DFT results

crystal & symmetry & system & functional & remark & result \\
\hline
4H-CSi & - & diffusion of interstitial O, path: the lowest for long-range travel within one plane, charge -2 & HSE06 & unreliable, as a carrier is only weakly bound; not checked against measurements & dE_m/dε for in-plane biaxial strain, (001) plane (ε > 0 in tension) -63 meV/%; min. dE_m/dε over orientations (uniaxial stress ∥ [100], tensile ε > 0) -117 meV/%; maximum strain derivative of the migration barrier over orientations, uniaxial stress along [100] (tensile strain positive) 60 meV/% \\
CN4Si2 & Aea2, #41 & Li interstitial & r2SCAN & - & Bader charge of the Li atom in charge state +1 0.91 e \\
NiSi2 & Fm-3m, #225 & Ti-on-Si substitution & r²SCAN + defect scattering theory & not checked against measurements; the real crystal may never be dilute in its defects & residual resistivity increase per at.% of defects, dilute limit 18.4 μΩ cm per at.% \\
bare Si(100), with buckled dimers (p(2×2)) & - & band of the rock of CH3 bonded to Si (mixed with the antisymmetric Si-C stretch of CH3 bonded to Si; the 2nd highest in wavenumber of 3 such; 2 modes per cell) at the reacting site after the step SiMe3Cl → SiMe3* + Cl*, 1.2 nm² cell & r²SCAN+rVV10 & the product may have lower forms & share of the assigned vibration in the band 56 % \\
shorted FeCAP made of (001)-oriented Pca21 Hf0.5Zr0.5O2 and Mo(110) electrodes & - & 8 cation planes thick, ordered alloy, bcc Mo strained to fit the film, abrupt single-domain model, polarization counted from cubic fluorite, with La in place of all the outermost cations and 1/2 O removed for each outermost cation at its top interface & PBEsol on r²SCAN+rVV10 geometries & not checked against measurements & ferroelectric modulation of the two-interface mean electron barrier (P↑ minus P↓) -0.28 eV; up-polarity energy with respect to down polarity -0.44 J m⁻² \\
the reaction CHC* → C2* + H* on Si-terminated NbSi2(10-12) & - & - & optB88-vdW//rev-vdW-DF2 & the same calculation in rev-vdW-DF2 missed its lab check & Ea from the adsorbed reactant 1.67 eV \\
the gas-phase dissociative electron attachment e⁻ + GeF3 → GeF2⁻ + F & - & - & PBE0-D3(BJ)//ωB97X-D3(BJ) & not checked against measurements & thermochemical reaction threshold ΔE(0 K) 2.02 eV \\
HF-induced Ge-Ge bond breaking in GeH(GeH3)2-GeH3 (a germanium cluster model) in water & - & 3 additional explicit water molecules, 1 M etchant, direct pathway without adduct formation & ωB97M-V/SMD//B3LYP-D4 & this method missed its lab check; ωB97M-V's barriers for Ge and SiGe are far above those from measured etch rates & Gibbs free energy of activation ΔG‡ at 25 °C for the greatest climb from the reactants or any previously reached minimum 164.5 kJ/mol; base-10 logarithm of the per-bond Eyring rate in s⁻¹ at 25 °C and an etchant concentration of 1 mol L⁻¹ -16.0; log10 of the bimolecular Eyring rate constant per bond (L mol⁻¹ s⁻¹, 25 °C, dilute limit) -16.0 \\
electron-attachment-induced cleavage of vapor-phase PtCl2(CO)2 into neutral PtCl(CO)2 and the atomic chlorine anion & - & - & PBE0-D3(BJ)//ωB97X-D3(BJ) & not checked against measurements & thermochemical reaction threshold ΔE(0 K) -0.19 eV \\
CoSi & P213, #198 & freestanding (111) thin film (t = 0.76 nm), asymmetric slab of 12 atomic layers, Co-terminated top surface cut 0.71 Å above the next Si layer & r2SCAN & magnetic here, unlike the bulk, perhaps spuriously & relaxed interlayer spacing d_1,2 (layers numbered from the top) 0.499 Å; relaxed interlayer spacing d_2,3 (layers numbered from the top) 0.797 Å; relaxed interlayer spacing d_3,4 (layers numbered from the top) 0.850 Å \\
bulk ZnCl2 & Pna21 & etch reaction ZnCl2(s) + THF(g) → ZnCl2(THF)(g) & HSE06-D3(BJ)//r²SCAN+rVV10 & only r2SCAN+rVV10 has a lab check's verdict & overall energy of reaction per atom etched 0.83 eV \\
Ru-site vacancy at the Si-terminated surface of the CsCl-type RuSi(111) slab & - & bulk-terminated, minimum-surface-energy termination & r²SCAN + transition-state theory with r²SCAN vibrations & this method missed its lab check on pure metals' adatoms; this ideal face wouldn't be stable in equilibrium & log10 D_defect (cm²/s) at 300 °C -23.2; log10 of the surface-layer thickness–diffusivity product for mass transport (δD, cm^3 s^-1), 100 °C, at exact stoichiometry -52.7; log10 of the surface-layer thickness–diffusivity product for mass transport (δD, cm^3 s^-1), 300 °C, at exact stoichiometry -38.2; log10 of the surface-layer thickness–diffusivity product for mass transport (δD, cm^3 s^-1), 400 °C, at exact stoichiometry -34.2 \\